Calculated properties

AlSb (F-43m), +1.2% biaxial strain in the (111) plane; DFT-PBE; CBM effective mass 0.17 m_0; vs experiment: unstrained AlSb (zincblende, F-43m): electron mass = 0.39 m_e